Relaxed structures from a DFT study of Ga on As's site near the interface of Al2O3 on cation-terminated In0.5Ga0.5As(001)

They can include metastable forms and reference structures, such as a clean host or a free molecule. Learned potentials proposed many of the starting structures, and made any amorphous part.

A periodic cell (Al58As47Ga29H2In28O98, charge +1, net moment 1 μB), relaxed in r2SCAN:
262
Lattice="11.849 0 0 0 11.7451 0 0.4268 0.5867 31.418" pbc="T T T"
In 6.528 5.637 0.015
In 0.485 0.12 0.053
Ga 9.103 3.144 0.098
O 7.899 10.598 0.131
Ga 2.677 3.325 0.253
In 11.444 6.593 0.269
In 6.149 0.052 0.468
Ga 2.913 9.159 0.836
Ga 8.989 9.271 0.855
As 4.396 4.737 1.533
As 7.664 1.808 1.663
As 10.265 4.707 1.667
As 1.693 1.666 1.828
As 1.557 7.461 1.83
As 7.541 7.465 1.751
As 10.567 10.774 1.889
As 4.428 10.61 2.001
In 0.049 3.201 3.133
In 5.932 3.25 3.094
Ga 9.032 0.351 3.233
Ga 3.103 6.07 3.207
Ga 8.884 6.062 3.253
In 5.998 8.946 3.296
In 0.086 9.098 3.328
Ga 3.011 0.324 3.398
As 7.641 10.52 4.639
As 4.465 1.769 4.732
As 10.316 1.819 4.735
As 1.685 4.613 4.656
As 7.527 4.612 4.711
As 10.298 7.553 4.692
As 4.34 7.571 4.753
As 1.693 10.524 4.81
In 11.927 6.095 6.146
In 6.033 0.208 6.156
In 11.89 0.281 6.184
Ga 3.033 3.177 6.175
Ga 8.921 3.203 6.206
In 5.971 6.105 6.194
Ga 8.952 9.046 6.153
Ga 3.024 9.048 6.254
As 10.305 10.514 7.636
As 1.672 1.71 7.668
As 7.588 1.697 7.667
As 4.373 4.632 7.661
As 10.308 4.653 7.663
As 1.646 7.556 7.673
As 7.575 7.596 7.65
As 4.418 10.517 7.676
Ga 3.031 0.223 9.136
Ga 8.957 0.227 9.118
In 5.973 3.164 9.123
In 11.907 3.173 9.135
Ga 2.998 6.066 9.124
Ga 8.932 6.12 9.119
In 11.884 9.04 9.115
In 5.966 9.018 9.16
As 4.375 1.716 10.617
As 10.322 1.686 10.609
As 1.645 4.638 10.636
As 7.541 4.664 10.607
As 4.367 7.489 10.611
As 10.331 7.536 10.602
As 1.648 10.479 10.602
As 7.582 10.507 10.588
In 6.018 0.269 12.047
Ga 8.958 3.209 12.021
Ga 2.954 8.911 12.036
Ga 8.93 8.997 12.003
In 11.947 0.242 12.093
Ga 2.992 3.153 12.099
In 11.902 6.08 12.142
In 5.91 6.043 12.174
As 4.346 10.44 13.341
As 10.316 10.438 13.446
As 7.6 1.795 13.511
As 7.609 7.523 13.526
As 1.638 1.763 13.618
As 10.326 4.581 13.594
As 4.258 4.589 13.716
As 1.633 7.496 13.707
Ga 9.053 0.284 14.804
In 5.974 9.087 14.813
Ga 3.001 11.842 14.799
Ga 9.011 6.098 15.03
In 5.97 3.166 15.084
In 11.734 8.933 15.051
In 12.009 3.328 15.258
Ga 2.907 5.996 15.333
As 7.601 10.625 16.14
As 4.657 1.205 16.283
As 1.554 10.544 16.295
As 4.511 7.575 16.366
As 10.417 1.521 16.464
As 7.672 4.546 16.558
As 10.377 7.358 16.692
Ga 2.913 8.962 17.52
Ga 8.813 9.063 17.465
In 6.416 6.496 17.746
Ga 8.929 2.757 17.913
In 0.405 0.394 18.037
Ga 2.053 5.745 18.006
Ga 3.475 1.903 18.15
In 6.449 11.939 18.073
O 1.611 7.627 18.169
O 7.378 8.211 18.413
O 1.667 2.055 18.547
O 7.918 1.499 18.916
H 9.756 3.672 18.92
O 4.441 3.262 18.977
O 3.198 9.928 18.986
O 8.772 10.22 19.076
In 9.632 5.951 19.213
O 3.455 5.953 19.412
O 0.959 4.734 19.534
O 4.089 0.821 19.611
Al 0.908 8.268 19.62
O 5.902 10.514 19.686
Al 4.714 4.766 19.762
O 6.12 5.849 19.763
O 11.328 9.248 19.767
Al 7.28 9.38 19.759
Al 1.26 3.014 19.972
O 11.717 11.708 19.995
Al 10.191 10.696 20.108
Al 4.115 10.842 20.094
O 11.823 7.05 20.589
Al 8.062 1.488 20.739
Al 4.454 2.267 20.695
O 11.572 2.583 20.729
O 2.249 8.275 20.813
O 6.332 2.2 20.914
Al 3.19 6.833 20.927
O 9.645 0.574 21.085
O 2.664 2.982 21.068
Al 0.567 5.512 21.104
O 7.217 8.277 21.186
Al 6.271 6.742 21.327
O 8.627 3.145 21.446
O 4.835 4.046 21.388
Al 10.937 8.452 21.431
O 9.56 9.678 21.464
Al 11.508 0.892 21.608
O 3.268 10.606 21.735
Al 10.369 3.306 21.875
Al 6.8 3.702 21.917
O 2.202 5.663 21.868
O 4.617 6.961 21.9
O 7.429 11.933 21.919
O 11.022 4.958 22.085
O 4.386 1.149 22.191
O 7.001 5.472 22.328
Al 2.193 9.258 22.321
O 1.332 0.953 22.355
Al 3.112 4.121 22.429
O 9.863 7.443 22.452
Al 8.462 8.633 22.529
O 0.372 9.13 22.479
Al 6.071 1.072 22.637
Al 9.057 11.509 22.793
Al 2.918 12.048 22.836
O 10.928 11.492 23.011
O 11.093 2.349 23.173
O 6.594 2.709 23.357
Al 10.341 6.046 23.407
O 2.897 8.117 23.528
O 1.652 3.797 23.575
O 4.203 4.797 23.676
O 8.582 10.014 23.708
Al 1.135 2.087 23.762
Al 3.832 6.597 23.815
O 7.62 7.731 23.837
Al 11.891 10.3 23.806
O 8.911 1.215 23.914
Al 7.343 6.022 24.02
O 1.889 10.402 23.981
O 9.02 5.201 24.18
O 2.86 1.323 24.335
O 6.258 0.472 24.382
O 11.791 6.387 24.373
Al 7.41 1.795 24.607
Al 1.217 5.143 24.715
O 5.316 6.851 24.708
Al 10.38 1.708 24.866
Al 2.459 9.014 25.006
Al 8.211 8.972 25.122
O 12.154 1.474 25.191
Al 5.105 4.672 25.217
O 6.866 4.82 25.214
O 2.661 5.995 25.212
O 11.078 9.599 25.196
O 6.402 9.573 25.398
O 9.515 7.604 25.539
O 10.311 3.394 25.731
Al 8.609 4.172 25.681
Al 11.444 7.809 25.665
Al 3.746 1.49 25.873
O 4.689 3.049 25.936
Al 5.444 8.185 25.888
Al 6.131 11.249 25.866
O 7.898 2.558 26.058
O 1.296 8.354 26.127
O 3.77 8.797 26.137
O 9.798 0.531 26.244
O 1.089 4.335 26.287
O 4.619 11.83 26.527
O 8.644 9.737 26.699
Al 10.335 10.54 26.683
Al 0.786 1.083 26.816
O 4.581 5.384 26.864
Al 2.672 5.14 27.004
O 11.201 6.602 27.015
Al 9.433 6.684 27.043
O 12.141 11.207 27.033
O 2.441 1.525 27.105
Al 11.467 3.7 27.074
O 6.641 7.488 27.051
O 8.796 5.064 27.227
O 6.994 12.091 27.203
Al 8.516 1.301 27.359
Al 2.646 8.144 27.533
Al 4.908 3.688 27.712
O 11.588 2.099 27.837
O 1.967 6.502 27.938
Al 7.682 8.86 28.034
Al 5.657 6.353 28.093
O 3.157 3.847 28.186
O 10.872 9.474 28.191
O 4.225 7.604 28.322
O 6.327 4.635 28.426
Al 12.162 6.243 28.426
O 6.104 9.722 28.425
Al 5.46 12.141 28.36
O 4.955 2.122 28.453
O 8.871 2.693 28.515
O 8.914 7.484 28.458
O 2.01 9.56 28.633
Al 0.409 10.447 28.595
Al 8.07 4.242 28.701
O 11.803 4.529 28.665
Al 3.12 1.987 28.751
O 9.277 12.073 28.807
O 3.753 11.93 29.139
Al 10.597 1.447 29.209
Al 5.223 8.579 29.403
Al 10.041 8.499 29.454
O 8.487 9.527 29.509
O 6.198 7.116 29.725
O 11.487 7.214 29.662
Al 3.06 10.494 29.739
O 11.789 11.802 29.693
Al 8.118 11.183 29.788
O 6.557 12.047 29.829
O 1.747 2.162 29.895
Al 0.665 3.566 30.017
O 8.347 4.759 30.422
O 10.918 2.705 30.552
O 4.196 9.38 30.557
H 4.133 3.264 30.686
O 1.512 4.678 31.069
O 10.473 8.805 31.184
O 2.15 10.775 31.216

A periodic cell (Al58As47Ga29H2In28O98, charge +2), relaxed in r2SCAN:
262
Lattice="11.849 0 0 0 11.7451 0 0.4268 0.5867 31.418" pbc="T T T"
In 6.527 5.647 0.001
In 0.49 0.119 0.05
Ga 9.1 3.149 0.095
O 7.895 10.603 0.147
Ga 2.676 3.331 0.245
In 11.448 6.598 0.268
In 6.144 0.06 0.473
Ga 2.916 9.157 0.83
Ga 8.991 9.277 0.857
As 4.4 4.749 1.517
As 7.665 1.814 1.657
As 10.267 4.713 1.66
As 7.544 7.467 1.741
As 1.7 1.67 1.822
As 1.562 7.463 1.824
As 10.572 10.783 1.88
As 4.425 10.614 1.996
In 0.055 3.21 3.109
In 5.935 3.264 3.067
Ga 9.037 0.362 3.213
Ga 3.116 6.08 3.184
Ga 8.891 6.068 3.235
In 6.004 8.952 3.272
In 0.096 9.108 3.305
Ga 3.018 0.336 3.385
As 1.697 4.625 4.626
As 7.65 10.526 4.612
As 4.477 1.785 4.71
As 10.322 1.828 4.715
As 7.535 4.616 4.691
As 4.348 7.582 4.736
As 10.309 7.563 4.668
As 1.7 10.534 4.791
In 6.051 0.225 6.113
In 11.896 0.289 6.149
Ga 3.043 3.199 6.133
In 0.102 6.112 6.104
Ga 8.968 9.059 6.114
Ga 8.927 3.209 6.174
In 5.988 6.118 6.157
Ga 3.038 9.067 6.221
As 1.68 1.734 7.619
As 7.6 1.7 7.645
As 4.388 4.648 7.627
As 10.333 4.663 7.611
As 1.657 7.583 7.644
As 7.597 7.606 7.612
As 4.435 10.542 7.637
As 10.313 10.524 7.609
Ga 8.97 6.129 9.049
Ga 8.971 0.231 9.087
Ga 3.044 0.262 9.063
In 5.971 3.164 9.078
In 11.905 3.171 9.083
Ga 3.03 6.106 9.064
In 6.001 9.051 9.096
In 11.892 9.058 9.083
As 7.598 4.646 10.519
As 1.645 10.56 10.534
As 4.377 1.718 10.592
As 10.341 1.684 10.588
As 1.659 4.662 10.551
As 4.403 7.534 10.554
As 10.338 7.541 10.568
As 7.601 10.514 10.568
Ga 2.995 9.031 11.897
In 6.031 0.275 12.016
Ga 2.977 3.194 12.004
Ga 8.958 3.189 11.976
In 6.028 6.086 12.027
Ga 8.955 9.005 11.974
In 11.968 0.275 12.1
In 11.924 6.067 12.061
As 4.356 10.466 13.34
As 10.35 10.419 13.435
As 7.603 1.786 13.499
As 4.408 4.574 13.535
As 10.325 4.582 13.526
As 7.637 7.531 13.516
As 1.622 7.651 13.519
As 1.652 1.852 13.622
Ga 3.314 6.38 14.686
In 6.005 9.104 14.798
Ga 3.041 11.93 14.778
Ga 8.995 11.944 14.77
Ga 9.034 6.079 15.008
In 5.998 3.173 15.094
In 11.738 8.923 15.091
In 11.704 3.086 15.193
As 1.544 10.642 16.217
As 7.612 10.56 16.19
As 4.667 1.242 16.312
As 4.537 7.564 16.448
As 10.285 1.341 16.529
As 7.721 4.519 16.529
As 10.431 7.28 16.7
In 12.08 4.819 17.46
Ga 8.871 9.01 17.546
Ga 2.934 9.173 17.474
Ga 2.543 6.172 17.742
In 6.571 6.434 17.812
Ga 8.937 2.768 17.973
In 0.411 0.356 18.085
O 1.678 7.852 18.112
In 6.461 11.936 18.115
Ga 3.468 1.932 18.194
O 7.409 8.197 18.454
O 1.643 2.038 18.589
H 9.839 3.667 18.883
O 3.304 10.07 18.938
O 7.901 1.516 18.953
O 4.408 3.317 18.98
O 8.773 10.233 19.065
O 3.465 6.036 19.432
O 4.145 0.866 19.629
O 0.744 4.574 19.606
Al 0.897 8.28 19.607
O 11.311 9.252 19.729
O 5.95 10.535 19.732
Al 4.685 4.8 19.798
O 6.12 5.843 19.786
Al 7.309 9.374 19.81
O 11.706 11.692 20.027
Al 1.209 2.919 20.076
Al 10.178 10.681 20.13
Al 4.166 10.894 20.147
O 11.84 7.053 20.552
Al 4.452 2.302 20.737
Al 8.036 1.49 20.779
O 11.509 2.499 20.791
O 2.257 8.329 20.779
O 6.317 2.243 20.943
Al 3.135 6.854 20.972
O 9.604 0.53 21.107
O 2.642 2.95 21.104
Al 0.467 5.497 21.09
O 7.187 8.265 21.216
O 4.774 4.069 21.41
Al 6.245 6.737 21.36
Al 10.912 8.403 21.394
O 9.521 9.613 21.421
O 8.612 3.128 21.493
Al 11.467 0.858 21.659
O 3.266 10.621 21.745
O 2.137 5.637 21.822
Al 10.346 3.295 21.924
O 4.583 6.937 21.919
Al 6.823 3.707 21.962
O 7.39 11.954 21.959
O 10.978 4.945 22.126
O 4.369 1.153 22.211
Al 2.166 9.273 22.316
O 1.302 0.942 22.386
Al 3.07 4.132 22.441
O 6.97 5.472 22.365
O 0.341 9.128 22.445
O 9.858 7.425 22.462
Al 8.461 8.61 22.542
Al 6.04 1.085 22.692
Al 9.014 11.526 22.835
Al 2.897 12.049 22.858
O 10.887 11.471 23.029
O 11.066 2.34 23.226
O 6.566 2.718 23.4
Al 10.306 6.038 23.438
O 2.863 8.099 23.508
O 1.628 3.796 23.593
O 4.169 4.791 23.701
O 8.576 10.007 23.704
Al 1.11 2.085 23.795
Al 3.827 6.596 23.846
Al 11.858 10.268 23.798
O 7.62 7.731 23.858
O 8.882 1.221 23.953
O 1.86 10.38 23.967
Al 7.282 6.038 24.067
O 8.978 5.208 24.215
O 6.23 0.479 24.422
O 2.84 1.305 24.361
O 11.766 6.383 24.393
Al 7.384 1.801 24.654
Al 1.197 5.149 24.731
O 5.332 6.869 24.693
Al 10.361 1.716 24.907
Al 2.434 8.993 24.995
Al 8.206 8.973 25.132
O 12.138 1.477 25.225
Al 5.082 4.606 25.225
O 6.832 4.804 25.241
O 2.64 6.011 25.223
O 11.06 9.59 25.204
O 6.398 9.576 25.405
O 9.504 7.604 25.559
Al 8.587 4.177 25.705
Al 11.425 7.801 25.679
O 10.292 3.401 25.76
Al 3.726 1.458 25.901
Al 5.438 8.191 25.892
Al 6.12 11.24 25.899
O 4.677 3.008 25.958
O 7.883 2.564 26.099
O 1.28 8.35 26.133
O 3.755 8.787 26.116
O 9.784 0.532 26.271
O 1.082 4.334 26.301
O 4.604 11.807 26.562
O 8.633 9.741 26.71
Al 10.326 10.538 26.695
Al 0.771 1.077 26.845
O 4.566 5.363 26.855
Al 2.66 5.136 27.018
O 11.187 6.593 27.029
O 6.637 7.482 27.048
O 12.125 11.2 27.043
O 2.427 1.511 27.133
Al 11.459 3.701 27.091
Al 9.419 6.68 27.059
O 8.773 5.067 27.249
O 6.982 12.094 27.225
Al 8.503 1.3 27.389
Al 2.632 8.141 27.525
Al 4.895 3.677 27.731
O 11.578 2.101 27.86
O 1.958 6.501 27.948
Al 7.675 8.858 28.043
Al 5.648 6.345 28.082
O 3.146 3.842 28.201
O 10.858 9.471 28.202
O 4.22 7.6 28.301
O 6.31 4.63 28.437
Al 12.153 6.243 28.436
O 6.093 9.72 28.42
Al 5.446 12.134 28.38
O 4.945 2.116 28.479
O 8.863 2.691 28.548
O 8.902 7.484 28.472
O 2 9.555 28.633
Al 0.397 10.441 28.604
Al 8.054 4.239 28.714
O 11.795 4.53 28.681
Al 3.112 1.981 28.771
O 9.268 12.07 28.828
Al 10.584 1.448 29.227
O 3.741 11.929 29.164
Al 5.211 8.573 29.393
Al 10.03 8.498 29.465
O 8.472 9.522 29.526
O 6.186 7.113 29.716
O 11.477 7.214 29.67
Al 3.047 10.484 29.74
O 11.784 11.801 29.7
Al 8.11 11.178 29.804
O 6.547 12.036 29.844
O 1.742 2.165 29.917
Al 0.658 3.569 30.029
O 8.336 4.765 30.431
O 10.914 2.707 30.569
O 4.186 9.369 30.552
H 4.137 3.272 30.686
O 1.507 4.684 31.078
O 10.476 8.81 31.191
O 2.139 10.764 31.221

A periodic cell (Al58As47Ga29H2In28O98, charge +1, net moment 1 μB), relaxed in r2SCAN:
262
Lattice="11.849 0 0 0 11.7451 0 0.4268 0.5867 31.418" pbc="T T T"
In 6.526 5.651 0.006
In 0.491 0.121 0.059
Ga 9.098 3.151 0.094
O 7.891 10.603 0.146
Ga 2.68 3.331 0.251
In 11.443 6.604 0.271
In 6.143 0.064 0.474
Ga 2.916 9.162 0.835
Ga 8.989 9.279 0.86
As 4.401 4.75 1.519
As 7.665 1.817 1.657
As 10.266 4.714 1.66
As 7.543 7.47 1.745
As 1.701 1.673 1.826
As 1.561 7.467 1.824
As 10.571 10.783 1.882
As 4.426 10.617 2
In 0.055 3.214 3.118
In 5.937 3.266 3.076
Ga 9.037 0.363 3.218
Ga 3.113 6.082 3.189
Ga 8.891 6.07 3.242
In 6.004 8.956 3.282
In 0.096 9.11 3.314
Ga 3.017 0.337 3.393
As 1.697 4.629 4.63
As 7.651 10.53 4.616
As 4.477 1.786 4.714
As 10.322 1.829 4.716
As 7.535 4.62 4.696
As 4.347 7.582 4.736
As 10.309 7.563 4.672
As 1.7 10.536 4.797
In 6.05 0.226 6.127
Ga 3.044 3.202 6.144
In 0.102 6.114 6.118
Ga 8.966 9.059 6.124
In 11.897 0.295 6.161
Ga 8.93 3.211 6.184
In 5.984 6.119 6.17
Ga 3.038 9.064 6.231
As 1.681 1.74 7.624
As 7.601 1.705 7.647
As 4.385 4.649 7.635
As 10.336 4.661 7.618
As 7.594 7.608 7.616
As 4.435 10.538 7.641
As 10.314 10.525 7.611
As 1.658 7.582 7.652
Ga 8.972 0.233 9.095
Ga 3.043 0.26 9.074
In 5.977 3.17 9.092
In 11.917 3.184 9.105
Ga 3.024 6.1 9.088
Ga 8.966 6.128 9.06
In 5.993 9.044 9.115
In 11.896 9.064 9.096
As 7.591 4.66 10.53
As 1.653 10.556 10.542
As 4.382 1.715 10.586
As 10.343 1.687 10.585
As 1.663 4.662 10.581
As 4.396 7.531 10.566
As 10.339 7.542 10.563
As 7.6 10.515 10.569
Ga 2.973 9.002 11.937
In 6.03 0.275 12.024
Ga 3.02 3.199 12.033
Ga 8.958 3.195 11.977
Ga 8.957 9.004 11.977
In 11.971 0.275 12.099
In 5.997 6.074 12.063
In 11.93 6.101 12.09
As 4.356 10.464 13.336
As 10.353 10.423 13.43
As 7.611 1.782 13.496
As 10.324 4.586 13.516
As 7.635 7.533 13.505
As 1.665 1.838 13.609
As 4.388 4.6 13.559
As 1.657 7.612 13.556
In 5.974 9.07 14.799
Ga 3.037 11.914 14.784
Ga 9.015 11.955 14.775
Ga 2.962 6.044 14.989
Ga 9.018 6.071 14.999
In 5.987 3.18 15.062
In 11.764 8.913 15.05
In 11.8 3.173 15.185
As 1.561 10.614 16.229
As 7.611 10.553 16.157
As 4.671 1.242 16.309
As 4.517 7.548 16.383
As 10.322 1.398 16.484
As 7.688 4.534 16.532
As 10.417 7.298 16.671
In 11.966 4.855 17.519
Ga 8.856 9.008 17.523
Ga 2.986 9.14 17.471
Ga 2.453 6.132 17.731
In 6.495 6.475 17.774
Ga 8.938 2.787 17.936
In 0.4 0.364 18.051
O 1.682 7.846 18.104
In 6.488 11.932 18.083
Ga 3.462 1.914 18.189
O 7.416 8.191 18.454
O 1.642 2.025 18.604
H 9.858 3.688 18.844
O 7.919 1.525 18.938
O 4.405 3.298 18.985
O 3.299 10.044 18.951
O 8.773 10.232 19.057
O 3.453 6.015 19.41
O 4.127 0.858 19.636
Al 0.904 8.271 19.598
O 0.738 4.552 19.666
O 11.312 9.234 19.731
O 5.956 10.541 19.723
Al 4.687 4.793 19.777
O 6.114 5.844 19.772
Al 7.308 9.372 19.794
O 11.706 11.675 20.004
Al 1.212 2.904 20.09
Al 10.18 10.665 20.111
Al 4.17 10.887 20.136
O 11.853 7.047 20.566
Al 4.451 2.297 20.725
Al 8.046 1.487 20.762
O 11.508 2.474 20.803
O 2.26 8.319 20.78
O 6.322 2.231 20.936
Al 3.143 6.844 20.947
O 9.61 0.52 21.099
O 2.649 2.941 21.117
Al 0.479 5.494 21.119
O 7.188 8.267 21.212
Al 6.247 6.734 21.339
O 4.788 4.068 21.399
Al 10.92 8.398 21.392
O 9.529 9.611 21.421
O 8.618 3.124 21.486
Al 11.474 0.828 21.628
O 3.271 10.62 21.748
O 2.157 5.644 21.841
Al 10.352 3.286 21.927
Al 6.819 3.706 21.944
O 4.585 6.939 21.908
O 7.4 11.954 21.954
O 10.981 4.939 22.141
O 4.375 1.157 22.212
Al 2.173 9.268 22.31
O 1.299 0.934 22.382
Al 3.081 4.127 22.438
O 6.977 5.473 22.353
O 0.347 9.126 22.447
O 9.861 7.424 22.465
Al 8.462 8.608 22.533
Al 6.049 1.09 22.675
Al 9.022 11.522 22.823
Al 2.902 12.055 22.849
O 10.894 11.472 23.024
O 11.068 2.36 23.25
O 6.576 2.722 23.389
Al 10.309 6.036 23.438
O 2.871 8.104 23.511
O 1.633 3.794 23.592
O 4.178 4.791 23.694
O 8.579 10.005 23.7
Al 1.098 2.085 23.785
Al 3.828 6.595 23.82
Al 11.864 10.27 23.795
O 7.62 7.731 23.857
O 8.891 1.214 23.951
O 1.861 10.38 23.974
Al 7.292 6.033 24.053
O 8.982 5.208 24.219
O 6.236 0.484 24.414
O 2.839 1.307 24.356
O 11.769 6.384 24.396
Al 7.392 1.803 24.639
Al 1.2 5.145 24.726
O 5.323 6.865 24.69
Al 10.364 1.72 24.907
Al 2.438 8.995 24.996
Al 8.208 8.974 25.125
O 12.141 1.476 25.227
Al 5.081 4.628 25.223
O 6.833 4.812 25.239
O 2.644 6.004 25.218
O 11.064 9.593 25.204
O 6.398 9.58 25.402
O 9.506 7.608 25.557
Al 8.585 4.179 25.706
Al 11.428 7.802 25.677
O 10.289 3.402 25.772
Al 3.727 1.468 25.891
Al 5.438 8.191 25.881
Al 6.123 11.248 25.89
O 4.673 3.024 25.955
O 7.881 2.564 26.089
O 1.282 8.35 26.134
O 3.757 8.788 26.122
O 9.786 0.536 26.275
O 1.081 4.336 26.301
O 4.608 11.818 26.554
O 8.634 9.743 26.704
Al 10.328 10.54 26.691
Al 0.777 1.078 26.843
O 4.565 5.374 26.859
Al 2.659 5.139 27.012
O 11.186 6.596 27.03
O 6.63 7.49 27.048
O 12.129 11.201 27.045
O 2.431 1.516 27.129
Al 11.462 3.701 27.093
Al 9.419 6.684 27.056
O 8.766 5.075 27.249
O 6.985 12.094 27.224
Al 8.504 1.307 27.387
Al 2.634 8.143 27.527
Al 4.894 3.684 27.727
O 11.583 2.1 27.863
O 1.957 6.503 27.946
Al 7.672 8.865 28.037
Al 5.644 6.353 28.085
O 3.145 3.846 28.199
O 10.859 9.474 28.2
O 4.215 7.604 28.314
O 6.305 4.638 28.44
Al 12.153 6.245 28.436
O 6.091 9.726 28.421
Al 5.449 12.138 28.375
O 4.947 2.121 28.474
O 8.848 2.699 28.542
O 8.899 7.49 28.468
O 2.001 9.556 28.636
Al 0.399 10.44 28.605
Al 8.048 4.247 28.715
O 11.797 4.532 28.682
Al 3.114 1.986 28.768
O 9.269 12.08 28.833
Al 10.597 1.441 29.231
O 3.744 11.931 29.158
Al 5.212 8.579 29.396
Al 10.027 8.502 29.462
O 8.472 9.53 29.519
O 6.189 7.12 29.718
O 11.476 7.218 29.669
Al 3.05 10.489 29.742
O 11.789 11.798 29.704
Al 8.109 11.185 29.804
O 6.546 12.042 29.843
O 1.743 2.164 29.913
Al 0.661 3.569 30.03
O 8.336 4.772 30.43
O 10.916 2.707 30.566
O 4.19 9.377 30.555
H 4.134 3.266 30.686
O 1.512 4.682 31.077
O 10.471 8.815 31.188
O 2.143 10.77 31.221
